| Crystal | Space group | System | Method | Remark | Result |
|---|---|---|---|---|---|
| rhombohedral lanthanum cobalt copper oxide La<sub>2</sub>CoCuO<sub>6</sub> | R-3 | - | DFT (r2SCAN) | doubtful | V/N 11.6 Å³ per atom |
| delafossite silver indium oxide | R-3m | Fe at the In position, 14.3% Fe substitution | DFT (r2SCAN) | - | net spin magnetization integrated over the cell 1.074 μ_B; largest single-site spin moment (m<sub>max</sub>) 1.053 μ_B |
| monoclinic WTaS<sub>3</sub>Se | Cm | Sb at the Ta position, 25% Sb substitution | HISS | - | density of states within about 0.4 eV of the Fermi energy 0.121 states/eV per atom |
| L-Mg<sub>2</sub>NF(001) surface | - | 7.5-Å-thick slab | DFT (r2SCAN) | - | surface formation energy 0.99 J/m² |
| Ir2Co | - | (110) film, about 9 Å thick ({100} on the underlying cubic axes) | DFT (PBEsol) | - | net magnetization 0.35 μB per atom |
| tetragonal W-Ir-Al compound WIr<sub>5</sub>Al<sub>4</sub>(110) surface | P4/mmm | 4.1-Å-thick slab | DFT (r2SCAN) | - | density of states within about 0.2 eV of the Fermi energy 0.763 states/eV per atom |
| orthorhombic lanthanum palladium zinc silicide LaPdZn<sub>2</sub>Si(100) surface | Imm2 | 8.5-Å-thick slab | MGGAC | - | electron work function 3.35 eV |
| trigonal Ti-Ta-Ru-Al compound Ti<sub>2</sub>TaRu<sub>6</sub>Al<sub>3</sub> | P-3m1 | neutral Ti-on-Al antisite (site 1 of 2), 36-atom cell, chemical potentials of the pure elements | DFT (r2SCAN) | - | formation enthalpy -0.19 eV |
| monoclinic Sc<sub>5</sub>GeS<sub>5</sub> | C2/m | - | BEEF-vdW | - | density of states within about 0.4 eV of the Fermi energy 0.240 states/eV per atom |
| tetragonal Zr-Fe compound Zr<sub>3</sub>Fe | P4/mmm | - | DFT (r2SCAN) | doubtful: it includes the strain energy of another functional's geometry | ΔH<sub>f</sub> 0.02 eV atom⁻¹ |
| orthorhombic Sn<sub>4</sub>Sb<sub>3</sub>Te | Cmmm | - | PBEsol+D3(BJ) | - | density of states within about 0.4 eV of the Fermi energy 0.498 states/eV per atom |
| hexagonal Ca-Pd-Sn compound CaPd<sub>2</sub>Sn(10-10) surface | P6<sub>3</sub>/mmc | 11.8-Å-thick slab | r2SCAN+D3(BJ)-ATM | - | electron work function 3.44 eV |
| monoclinic cadmium tantalum niobium oxide CdTaNbO<sub>6</sub> | Cm | - | DFT (r2SCAN) | - | m<sub>h</sub>* (harmonic average over directions) 1.206 m_e; modulus of rigidity (Hill average) 51.10 GPa; Young's modulus E in the Hill approximation 134.0 GPa; CdTa<sub>2</sub>O<sub>6</sub>–CdNb<sub>2</sub>O<sub>6</sub> mixing energy (C2/m endmembers as reference) -0.312 meV atom⁻¹; Poisson's ratio from the Hill-averaged bulk and shear moduli 0.311; polycrystalline longitudinal sound velocity 5.300 km/s |
| trigonal Zr-Cu-Ga compound Zr<sub>6</sub>CuGa<sub>2</sub> | P31m | Cd at the Ga position, on 1 of 12 sublattice sites | PET-OMat-S (machine-learned potential) | - | substitution energy 1.52 eV |
| tetragonal Zr-Ni-Sn compound Zr<sub>2</sub>Ni<sub>2</sub>Sn(100) surface | P4<sub>2</sub>/mnm | 3.5-Å-thick slab | vdW-DF | doubtful: it includes the strain energy of another functional's geometry | surface formation energy 1.83 J/m² |
| rhombohedral lithium gold hydride LiAuH<sub>2</sub>(11-20) surface | R-3m | 11.0-Å-thick slab | DFT (LDA) | - | IP 5.14 eV |